We ran HSE06 on Ba4CuAuAs2 [P4/mmm, #123] and found that its calculated smallest direct gap is 1.104 eV and its hole mass (harmonic mean over directions) is 0.198 m_e.